HfSnO₄ [P-4m2], at 20 GPa; GW (G₀W₀@PBEsol); calculated lowest direct bandgap: 3.978 eV
ZrTiCo₂P₂ [P-4m2]; r2SCAN; calculated lowest direct bandgap: 1.625 eV